Calculated properties

compound  case  method  remark  energy of the transition state relative to the gas-phase reactant [eV]
breakdown of HCOOH* into HCO* and OH* on an Mo(110) surface carrying a preadsorbed F layer of 10.7 atoms per nm²  surface cell area 1.12 nm²  r2SCAN+rVV10//rev-vdW-DF2  the same calculation in rev-vdW-DF2 missed its lab check on clean surfaces' barriers; the layer has a lower arrangement that the search missed; the barrier may be too high, as the path starts above the reactants' lowest state; the layer rearranges into a higher form than its reference, and a lower one may exist; any barrier to entering the layer is left out  -1.18
the reaction CH3CH2CH3* → CH3CH2CH2* + H* on Ru(10-11)  -  RPBE//rev-vdW-DF2  -  1.01
the reaction O2* → 2 O* on Rh(111) precovered with 9.9 O per nm²  1.01 nm² cell  rev-vdW-DF2  this method missed its lab check on clean surfaces' barriers; the layer rearranges into a higher form than its reference, and a lower one may exist; the search may have missed a lower arrangement of the layer; any barrier to entering the layer is left out  0.17